## NaFeMnO4 (Imma)
PBE+U results
unit-cell parameter a: 6.016 Å
lattice parameter b: 6.173 Å
lattice parameter c: 8.743 Å

## Au2PbP2 (Cmcm), +1.5% biaxial strain in the (001) plane, other dimensions held
PBEsol results
density of states within about 0.2 eV of the Fermi energy: 0.328 states/eV per atom
avg. in-plane stress (+ = tension): 2.995 GPa